First-principles data

- Ge<sub>5</sub>Sn<sub>3</sub> (No. 25): TPSS (remark: doubtful) electronic DOS in a window of about ±0.2 eV centered on the Fermi energy 0.041 states/eV per atom
- Ti<sub>2</sub>VS<sub>4</sub>Se<sub>2</sub> (No. 156), under biaxial strain of -3% in the (0001) plane, other dimensions fixed: PBE+D3(BJ) electronic DOS in a window of about ±0.2 eV centered on the Fermi energy 0.404 states/eV per atom, spin polarization P close to the Fermi level 1.42 %, max. atomic spin moment m<sub>s</sub> 0.595 Bohr magnetons, direction-averaged in-plane stress σ<sub>ip</sub> (positive for tension) -4.666 GPa
- CrTiZrN<sub>3</sub> (No. 156): PBE electronic DOS in a window of about ±0.2 eV centered on the Fermi energy 0.400 states/eV per atom, spin polarization P close to the Fermi level 4.19 %, max. atomic spin moment m<sub>s</sub> 2.266 Bohr magnetons
- La<sub>2</sub>Pd<sub>3</sub>IrPb<sub>4</sub> (No. 99): AM05 electronic DOS in a window of about ±0.2 eV centered on the Fermi energy 0.685 states/eV per atom
- W<sub>2</sub>Re (No. 69), (001) in-plane biaxial strain of +2%: PBEsol electronic DOS in a window of about ±0.2 eV centered on the Fermi energy 0.786 states/eV per atom, average Fermi velocity 6.470 10⁵ m/s, elastic strain energy 19.96 meV/atom, direction-averaged in-plane stress σ<sub>ip</sub> (positive for tension) 10.16 GPa
- NaCl-type AlP: WC electronic DOS in a window of about ±0.2 eV centered on the Fermi energy 0.331 states/eV per atom, average Fermi velocity 6.510 10⁵ m/s
- SbNbS4 (Cmmm): LDA electronic DOS in a window of about ±0.2 eV centered on the Fermi energy 0.311 states/eV per atom
- hcp Cu (P63/mmc), +1.6% biaxial strain in the (0001) plane: LDA (VWN) electronic DOS in a window of about ±0.2 eV centered on the Fermi energy 0.321 states/eV per atom, average Fermi velocity 9.994 10⁵ m/s
- PdCu<sub>3</sub>InBi (No. 187), under 4 GPa: PBE (remark: doubtful) electronic DOS in a window of about ±0.2 eV centered on the Fermi energy 0.316 states/eV per atom
- AlWN<sub>2</sub> (No. 44), with the lattice vectors of VWN<sub>2</sub>: PBE electronic DOS in a window of about ±0.2 eV centered on the Fermi energy 0.336 states/eV per atom, average Fermi velocity 3.659 10⁵ m/s
- La<sub>2</sub>PtO<sub>4</sub> (No. 139): WC (remark: doubtful) electronic DOS in a window of about ±0.2 eV centered on the Fermi energy 0.303 states/eV per atom
- GeSi<sub>3</sub>C<sub>3</sub>Sn (No. 160): GFN1-xTB (tight binding) electronic DOS in a window of about ±0.2 eV centered on the Fermi energy 0.113 states/eV per atom
- WO2Te (P4/mmm): PW91 electronic DOS in a window of about ±0.2 eV centered on the Fermi energy 0.139 states/eV per atom
- NbN (No. 186): PBE electronic DOS in a window of about ±0.2 eV centered on the Fermi energy 0.293 states/eV per atom, average Fermi velocity 3.101 10⁵ m/s
- AgCo (No. 187), with the lattice vectors of RhCo: PBEsol (remark: doubtful) electronic DOS in a window of about ±0.2 eV centered on the Fermi energy 1.164 states/eV per atom, spin polarization P close to the Fermi level -73.43 %
- CuSnO<sub>2</sub> (No. 129): SCAN electronic DOS in a window of about ±0.2 eV centered on the Fermi energy 0.343 states/eV per atom
- CsCl-type CoAl, under 12 GPa: PBE electronic DOS in a window of about ±0.2 eV centered on the Fermi energy 0.379 states/eV per atom, average Fermi velocity 3.031 10⁵ m/s
- MnPtNi<sub>6</sub> (No. 123): PBE electronic DOS in a window of about ±0.2 eV centered on the Fermi energy 1.469 states/eV per atom, spin polarization P close to the Fermi level -48.70 %, max. atomic spin moment m<sub>s</sub> 3.321 Bohr magnetons
- B11 TiCu, uniaxial strain ε = +0.75% along [110]: PBEsol electronic DOS in a window of about ±0.2 eV centered on the Fermi energy 0.602 states/eV per atom, average Fermi velocity 3.900 10⁵ m/s, elastic strain energy 0.360 meV/atom
- CrVS<sub>4</sub> (No. 187), (0001) in-plane biaxial strain of -1.5%: rev-vdW-DF2 electronic DOS in a window of about ±0.2 eV centered on the Fermi energy 0.449 states/eV per atom, spin polarization P close to the Fermi level -8.34 %, max. atomic spin moment m<sub>s</sub> 0.290 Bohr magnetons
- FeCoNi<sub>2</sub> (No. 225): PBE electronic DOS in a window of about ±0.2 eV centered on the Fermi energy 1.715 states/eV per atom, average Fermi velocity 1.991 10⁵ m/s, spin polarization P close to the Fermi level -81.56 %, max. atomic spin moment m<sub>s</sub> 2.725 Bohr magnetons
- ZrMoN2 (R-3m): r2SCAN electronic DOS in a window of about ±0.2 eV centered on the Fermi energy 0.522 states/eV per atom, average Fermi velocity 4.820 10⁵ m/s
- Fe<sub>2</sub>Ni (No. 164), (0001) in-plane biaxial strain of -1.2%: LDA electronic DOS in a window of about ±0.2 eV centered on the Fermi energy 1.242 states/eV per atom, average Fermi velocity 2.651 10⁵ m/s, spin polarization P close to the Fermi level -74.31 %, max. atomic spin moment m<sub>s</sub> 2.640 Bohr magnetons
- InN (No. 187): r2SCAN electronic DOS in a window of about ±0.2 eV centered on the Fermi energy 0.099 states/eV per atom, energy relative to wurtzite 576.9 meV/atom
- PbPt2O3 (Cmmm): LDA electronic DOS in a window of about ±0.2 eV centered on the Fermi energy 0.486 states/eV per atom
- Al<sub>2</sub>CS (No. 166), uniaxial strain ε = -0.5% along [1-100]: PBE electronic DOS in a window of about ±0.2 eV centered on the Fermi energy 0.037 states/eV per atom, elastic strain energy 0.332 meV/atom, uniaxial tensile stress (negative in compression) -1.666 GPa
- NiPd (No. 166): PBE electronic DOS in a window of about ±0.2 eV centered on the Fermi energy 1.573 states/eV per atom, average Fermi velocity 2.574 10⁵ m/s, spin polarization P close to the Fermi level -68.70 %, max. atomic spin moment m<sub>s</sub> 0.791 Bohr magnetons, intraband plasma frequency ω<sub>p</sub> (isotropic average) 6.008 eV, in-plane Drude plasma frequency 6.193 eV
- CaNi<sub>2</sub>P<sub>2</sub> (No. 139): PBE electronic DOS in a window of about ±0.2 eV centered on the Fermi energy 0.430 states/eV per atom
- Hf2Mo2CN (Cmmm): r2SCAN electronic DOS in a window of about ±0.2 eV centered on the Fermi energy 0.566 states/eV per atom
- L10 NiFe, (110) in-plane biaxial strain of +2%: PBEsol electronic DOS in a window of about ±0.2 eV centered on the Fermi energy 0.642 states/eV per atom, average Fermi velocity 4.497 10⁵ m/s, spin polarization P close to the Fermi level -28.48 %, max. atomic spin moment m<sub>s</sub> 2.537 Bohr magnetons, elastic strain energy 5.748 meV/atom, direction-averaged in-plane stress σ<sub>ip</sub> (positive for tension) 4.047 GPa [observed: unstrained Fe0.5Ni0.5 (alloy, Fm-3m): ordered moment = 2.6 μB (for Fe, neutron diffraction and magnetometry)]
- Ti<sub>2</sub>GeSi<sub>3</sub> (No. 5), (001) in-plane biaxial strain of -1.5%: PBE electronic DOS in a window of about ±0.2 eV centered on the Fermi energy 0.370 states/eV per atom
- Ti (No. 229): LDA electronic DOS in a window of about ±0.2 eV centered on the Fermi energy 1.999 states/eV per atom, average Fermi velocity 3.278 10⁵ m/s